wurtzite GaN, F–Zn complex (F<sub>N</sub>–Zn<sub>Ga</sub>), charge 0, spin 1/2, about C1 symmetry, nucleus: Ga with 4 N at 1.94 to 1.95 Å, 3.15 Å from the atom with the most spin; HSE06 hybrid DFT (remark: this charge is never the stable one); ⁶⁹Ga quadrupole coupling constant 2.41 MHz; η 0.49; spin density integrated over the atom's Voronoi cell 0.009 electrons; site-projected net spin of s character (PAW sphere) 0.004 electrons; p contribution to the site's PAW-sphere spin magnetisation 0.004 electrons; atomic d spin population ρ<sub>d</sub> (PAW sphere) 0.002 electrons